{"formula": "the reaction O3* → O2* + O* on Ru(0001) precovered with 5.9 O per nm²", "case": "1.02 nm² cell", "xc": "harmonic transition-state theory on r2SCAN+rVV10//rev-vdW-DF2", "remark": "the same calculation in rev-vdW-DF2 missed its lab check on clean surfaces' barriers; no saddle, as the path falls straight to the products; may be too fast, as any rise to the separated fragments isn't counted; a reactant or product has no intact minimum", "lg(k_rev/s⁻¹) at 300 °C, site-normalised, unit coverages": -9.7}
{"formula": "amorphous GaZnO_x (Ga/Zn = 1/1)", "case": "Ga atom (bonded to 4 O; 2.09 Å from the defect) at an O vacancy holding one H (charge +1; as H on metal; the missing O was bonded to 2 Ga and 1 Zn; nearest metals Zn at 1.9 Å, Ga at 2.1 Å, Ga at 2.2 Å, Ga at 3.2 Å and Zn at 3.2 Å)", "xc": "r2SCAN", "remark": "such values missed their lab check; a learned potential made the glass", "C_Q(⁷¹Ga) [MHz]": 24.3, "electric-field-gradient (EFG) asymmetry η": 0.58}